Calculated properties

La2Ru3Ge5 in Ibam, positive charge carriers (holes) | r2SCAN with spin–orbit coupling (remark: The undoped crystal's own electrons and holes change the coefficient by 10 μV/K or more up to 10²¹ per cm³ at 300 K, up to 10²¹ at 600 K and up to 10²¹ at 900 K, and the second set's often at heavier doping and lower temperature too. Those values hang on the overlap, and on giving electrons and holes the same relaxation time. HSE06 gives these bands no gap) | thermoelectric power (TEP) at 600 K with doping of 1e+18 per cubic centimetre 5 uV/K | thermoelectric power (TEP) at 600 K with doping of 1e+19 per cubic centimetre 5 uV/K | thermoelectric power (TEP) at 600 K with doping of 1e+20 per cubic centimetre 9 uV/K | thermoelectric power (TEP) at 600 K with doping of 1e+21 per cubic centimetre 23 uV/K